Computed values

According to DFT-r2SCAN, CrMnP2 (Pmn21) has a log moment slope with log volume of 1.34 and a hydrostatic bulk modulus of 70.5 GPa.
According to DFT-r2SCAN, LaFeC2 (P41) has a log moment slope with log volume of 1.38 and a hydrostatic bulk modulus of 136 GPa.
According to DFT-r2SCAN, NbCoNiZn (F-43m) has a log moment slope with log volume of 0.39 and a hydrostatic bulk modulus of 189 GPa.
According to DFT-r2SCAN, Fe2RuGa (F-43m) has a log moment slope with log volume of 0.58 and a hydrostatic bulk modulus of 195 GPa.
At the DFT-r2SCAN level, Zn2RhO4 (P4122) shows a log moment slope with log volume of 0.06 and a hydrostatic bulk modulus of 178 GPa.
According to DFT-r2SCAN, CuNi5S8 (F-43m) has a log moment slope with log volume of 5.64 and a hydrostatic bulk modulus of 105 GPa.
According to r²SCAN+rVV10, Ta2MoTe6 (Cm) has a log moment slope with log volume of 5.71 and a hydrostatic bulk modulus of 27.8 GPa.
At the r²SCAN+rVV10 level, BaMnP (P4/nmm) shows a log moment slope with log volume of 0.24 and a hydrostatic bulk modulus of 31.6 GPa.